First-principles data

compound; case; method; remark; result
Si-doped polar orthorhombic Hf₀.₅Zr₀.₅O₂ (Pca2₁) with Si on 6.25% of cation sites; (111) film at 0% biaxial strain, one quasi-random Hf15Zr15Si2O64 cell, uniform polarization reversal with the polar and spacer layers swapping roles; r2SCAN; not checked against measurements; "energy of the reversed state relative to the start, with the dopants left in place -1.9 meV per formula unit; spontaneous polarization (half the charge switched along c) 38.9 μC/cm²"
Ge(GeH₃)₂(OH)-SiH₃ + CH3C(O)OOH reaction in water (Ge-Si bond oxidation, cluster model of SiGe); 3 further explicit waters, etchant at 1 mol/L, multistep oxidation; ωB97M-V/SMD//B3LYP-D4; this method missed its lab check; "Gibbs energy of the reactant complex relative to the separated reactants (25 °C) 15.0 kJ/mol; Gibbs energy of the intermediate relative to the separated reactants (with the bond whole, 25 °C) 53.9 kJ/mol; Gibbs energy of the second transition state relative to the separated reactants (Ge-O forms, Ge-Si breaks and O-O breaks, 25 °C) 68.6 kJ/mol; Gibbs energy of the product complex relative to the separated reactants (25 °C) -432.1 kJ/mol"